Simulation summary

Cl-terminated m-HfO$_2$($\bar{1}$11) (9.2 Cl nm⁻²), ligand transfer Cl* + Al(CH3)3 → CH3* + AlCl(CH3)2, which hands CH3 to a top Hf atom (originally bonded to 4 O and 3 Cl), 1.31 nm² cell
functional: r²SCAN+rVV10
remark: a far lower form of the product probably exists; includes the strain of a crowded layer
d(C–Hf) of the new bond in the product: 2.39 Å